TiTa₂SbTe₆ (Fmm2), temperature: 600, bands: hse06, doping: 21
functional: r2SCAN's bands fitted to HSE06's (with spin-orbit coupling)
band gap Eg used in the calculation (HSE06 including spin–orbit interaction, overlap counted as negative): 0.77 eV

Ra₃SiO (Pnma)
functional: DFT-r2SCAN
shear modulus of elasticity: 19 GPa
Young's modulus: 49 GPa